DFT results

With HSE06 + Boltzmann transport with a constant mean free path, we obtain for TaCr2 intermetallic (space group P6_3/mmc) (at the r2SCAN equilibrium geometry) (remark: the same calculation in r2SCAN missed its lab check; the mean Hall coefficient's sign depends on the scattering that is assumed) a normal Hall coefficient at 295 K (low field along a, negative for n-type conduction) of 0.016 ×10⁻¹⁰ m³/C, a normal Hall coefficient at 295 K in a weak magnetic field parallel to c (negative for n-type conduction) of -0.081 ×10⁻¹⁰ m³/C and an orientationally averaged weak-field ordinary Hall coefficient at 295 K of -0.016 ×10⁻¹⁰ m³/C.
Calculations on the reaction HfCp(NMe2)3 → Hf(C5H5)(NMe2)2* + NMe2* (HfCp(NMe2)3 = (cyclopentadienyl)tris(dimethylamido)hafnium) at a full inhibitor layer of acetylacetone (enol) (bound by Hacac → C5H7O2* + ½ H2; 2.5 per nm²) on Ru(0001) (clean surface) (1.57 nm² supercell, gas pressure 10 Pa) with transition-state theory on r2SCAN+rVV10 (remark: not checked against measurements; an unconfirmed saddle; the inhibitors move aside, over an unknown barrier; with estimated vibrations) yield a log10 of the net rate per site in s⁻¹ at 150 °C, ignoring competing reactions of -25.6, a log10 of the net rate per site in s⁻¹ at 250 °C, ignoring competing reactions of -22.1 and a log10 of the net rate per site in s⁻¹ at 350 °C, ignoring competing reactions of -19.9.
Calculations on N-decorated O vacancy near the interface of amorphous SiO2 on amorphous InGaZnO4 (d_int = 1.3 Å (in a-InGaZnO4, from interface #1)) with DFT (r2SCAN) (remark: one site in one model; the glass itself may hold the carrier; the passivant doesn't stay bonded at the defect; includes a wider rearrangement of the stack; an unsure charge correction; the same calculation in HSE06 missed its lab check) yield a +4/+3 CTL referenced to the VBM of amorphous InGaZnO4 of 0.71 eV.
With transition-state theory on optB88-vdW//r2SCAN+rVV10, we obtain for the reaction Si-H* + GeH4 → Si-GeH3* + H2 on H-terminated Si0.5Ge0.5(100)-(2×1) (one H per dimer atom) (1.22 nm² supercell, gas pressure 10 Pa) (remark: r2SCAN+rVV10 missed its lab check on sticking probabilities; one random arrangement of the alloy; other bonds change too; with estimated vibrations) a log10(k/s⁻¹) from the adsorbed state at 250 °C of -7.7.
With RPBE, we obtain for Si substituting for Ni at the coincidence interface of NiAl(110) with O-terminated α-quartz SiO2(0001) (one solute atom per 1.74 nm², matched at 15:8 surface cells, rotated by 30°, SiO2 strained by 2.9% and 0.8%) (remark: the same calculation in r2SCAN missed its lab check; an idealized interface, with no sites tried inside the SiO2; the partner has distorted; the conductor would break within itself first; the fracture surfaces are metastable; the bare oxygen-rich face may have a lower form) a Rice-Wang change in work of separation per solute atom, solute on the NiAl fracture surface (negative if embrittling) of 0.04 eV.
With RPBE//rev-vdW-DF2, we obtain for the (0001) facet of Ti5Si3, Si/Ti-terminated, with adsorbed CN (periodic surface cell of 1.44 square nanometres) (remark: not checked against measurements; its magnetic state may differ from rev-vdW-DF2's; the program warned about an electronic state) an average formation energy per adsorbate at a coverage of 2.8 nm⁻², relative to gas-phase CH4, NH3 and H2 of 1.60 eV, an average formation energy per adsorbate at a coverage of 3.5 nm⁻², relative to gas-phase CH4, NH3 and H2 of 1.87 eV and an average formation energy per adsorbate at a coverage of 4.2 nm⁻², relative to gas-phase CH4, NH3 and H2 of 2.05 eV.
With r2SCAN+rVV10, we obtain for a (110)-oriented rock-salt MgO/CaO superlattice (2 and 2 cation planes in turn, stress-free, space group Pmmn) (remark: not checked against measurements) an O character of the VBM of 0.99, a Ca weight at the conduction band minimum (CBM) of 0.91 and an O weight at the conduction band minimum (CBM) of 0.07.
Calculations on the inclusion of four hexagonally stacked layers on (111) in Al (space group Fm-3m) (both faces together) with RPBE on r2SCAN geometries (remark: not checked against measurements) yield a fault energy per unit area of 267 mJ/m².